Calculated properties

PET-OMat-S (machine-learned potential) predicts that a (110) slab of orthorhombic lithium thiogallate (10.1 Å slab) has a γ_surf of 0.6 J/m2.